compound  symmetry  system  method  remark  result  measured
HgHfF$_6$  R$\bar{3}$  -  GGA-PBEsol  -  mean distance to the nearest neighbour 2.036 Å; mean distance from the Hf site to its 6 nearest neighbours 2.000 Å  -
In2SnS  I-42d  +2.25% uniaxial strain along [110]  r²SCAN  -  lattice constant a 6.304 Å; lattice constant c 12.62 Å; density 5.037 g/cm³; mean distance to the nearest neighbour 2.696 Å; shortest distance from S to its first shell of neighbours 2.666 Å; longest distance from S to its first shell of neighbours 2.680 Å  -
alpha-trigermanium tetranitride  -  +2.4% uniaxial strain along [11-20], other dimensions held  GGA-PBEsol  -  static dielectric constant 10  Ge3N4 (phase not stated): static permittivity 6.5 (film)
tetragonal yttrium dicarbide  -  +1% biaxial strain in the (001) plane  GGA-PBEsol  without LO-TO splitting  highest zone-center phonon 1651 cm⁻¹  -
K$_2$Cd$_2$OSe$_2$  C2/m  +1.5% biaxial strain in the (010) plane  r²SCAN  -  energy relative to the unstrained cell 1.948 meV/atom; mean in-plane stress, positive in tension 0.807 GPa  -
BaPt3  R-3m  -  HSE12  -  theoretical band gap 0.0 eV  -
HfZrS$_4$  P2/m  -2.4% biaxial strain in the (001) plane, other dimensions held  HSE06+D3(BJ)  -  theoretical smallest direct gap 1.658 eV  -
SbSeCl  P3m1  -  rev-vdW-DF2  -  lattice constant a 3.995 Å; lattice constant c 6.077 Å; density 4.670 g/cm³; mean distance to the nearest neighbour 2.826 Å  -
RbZnP  P6$_3$/mmc  -  r²SCAN  -  hole mass (harmonic mean over directions) 0.216 m_e  -
dicobalt nitride  Pnnm  +2.4% biaxial strain in the (001) plane  rev-vdW-DF2  doubtful: the result may have an error that comes from the set-up or the analysis  lowest optical phonon at the zone centre (negative if imaginary) -37.81 cm⁻¹  -
AuGeAs  R3m  on the lattice of AuSiAs  HSE  -  theoretical band gap 0.8 eV  -
MgCdSSe  Pmm2  at 1 GPa  PET-OMAD-S (machine-learned potential)  -  mean lattice thermal conductivity at 300 K 6.244 W/(m K); mean lattice thermal conductivity at 300 K with a single isotope of each element 6.404 W/(m K)  -
Rb$_2$SeO$_2$F$_4$  I4/mmm  -  MS-PBEl  doubtful  hole mass (harmonic mean over directions) 8.597 m_e  -
magnesium carbodiimide  R$\bar{3}$m  -  GGA-PBEsol  -  mean lattice thermal conductivity at 300 K 23.59 W/(m K); lattice thermal conductivity across the c axis at 300 K 22.20 W/(m K); lattice thermal conductivity along the c axis at 300 K 26.39 W/(m K)  -
B2Cl3I3  Pm  at 1.5 GPa  HSE06+D3  -  lattice constant a 6.337 Å; lattice constant b 6.729 Å; lattice constant c 6.491 Å; density 3.464 g/cm³; mean distance to the nearest neighbour 1.869 Å; shortest distance from Cl to its first shell of neighbours 1.722 Å  -
C49 titanium disilicide  Cmcm  +2% biaxial strain in the (100) plane  GGA-PBEsol  -  density of states within about 0.2 eV of the Fermi level 0.269 states/eV per atom; energy relative to the unstrained cell 9.065 meV/atom; mean in-plane stress, positive in tension 5.101 GPa  -